First-principles data

LiZn$_{2}$GaO$_{4}$ (space group Pmn2$_{1}$)
functional: r²SCAN
ρ: 5.00 g/cm3
formation energy with respect to competing phases: 1 meV atom⁻¹
atomisation energy per atom: 4.27 eV/atom

Mg$_{3}$InTi$_{12}$N$_{12}$S$_{6}$ (space group P$\bar{3}$1m)
functional: r²SCAN
ρ: 4.33 g/cm3
formation energy with respect to competing phases: 171 meV atom⁻¹
atomisation energy per atom: 5.67 eV/atom
density of states at the Fermi level: 0.31 per eV per atom

TaNb$_{3}$Ir$_{5}$Ga (space group P2/m)
functional: LDA
ρ: 16.49 g/cm3
formation energy with respect to competing phases: 90 meV atom⁻¹
density of states at the Fermi level: 0.66 per eV per atom

Tl$_{2}$CaTe$_{2}$ (space group R$\bar{3}$m)
functional: r2SCAN+rVV10
ρ: 6.83 g/cm3
atomisation energy per atom: 3.31 eV/atom